EAM (force field) predicts that Cu7Ag (P-6m2) has a volume per atom of 12.6 Å³/atom.